Computed values

LDA predicts that AgCu$_{4}$Sn in F$\bar{4}$3m, no. 216 has an electronic density of states near the Fermi level (within about 0.2 eV) of 0.366 states/eV per atom. OFR2 gives Ta$_{7}$W in Cmmm, no. 65 (-1% [100] uniaxial strain) an electronic density of states near the Fermi level (within about 0.2 eV) of 1.204 states/eV per atom. HSE06 predicts that Hf$_{2}$WCo$_{3}$AlGe$_{2}$ in Pm, no. 6 (cell parameters taken from Ti$_{2}$WCo$_{3}$AlGe$_{2}$) has an electronic density of states near the Fermi level (within about 0.2 eV) of 0.195 states/eV per atom. HSE06 predicts that ordered MnSn$_{0.5}$Ge$_{0.5}$ in I4mm, no. 107 ((001) biaxial strain, ε = +1%) has an electronic density of states near the Fermi level (within about 0.2 eV) of 0.214 states/eV per atom, an average Fermi velocity of 2.572 10⁵ m/s, an elastic strain energy of 1.606 meV atom⁻¹ and an average in-plane normal stress (+ tensile, − compressive) of 2.046 GPa. rev-vdW-DF2 predicts that ordered CuSn$_{0.5}$Ge$_{0.5}$O$_{3}$ in Pmm2, no. 25 has an electronic density of states near the Fermi level (within about 0.2 eV) of 0.467 states/eV per atom. PBEsol predicts that ordered CaZnGe$_{0.5}$Sn$_{0.5}$ in P$\bar{6}$m2, no. 187 has an electronic density of states near the Fermi level (within about 0.2 eV) of 0.189 states/eV per atom, a Voigt–Reuss–Hill shear modulus of 34.52 GPa, a modulus of elasticity (Hill average) of 83.28 GPa, a C$_{11}$ of 132.4 GPa, a C$_{12}$ of 37.64 GPa and a C$_{13}$ of 32.14 GPa. PBEsol gives Pt$_{2}$AgNiSi$_{4}$ in Pm, no. 6 ((001) biaxial strain, ε = -1.5%) an electronic density of states near the Fermi level (within about 0.2 eV) of 0.315 states/eV per atom, an elastic strain energy of 4.445 meV atom⁻¹ and an average in-plane normal stress (+ tensile, − compressive) of -3.138 GPa. LAK predicts that Cs$_{2}$TlGaCl$_{6}$ in P4/mmm, no. 123 has an electronic density of states near the Fermi level (within about 0.2 eV) of 0.153 states/eV per atom.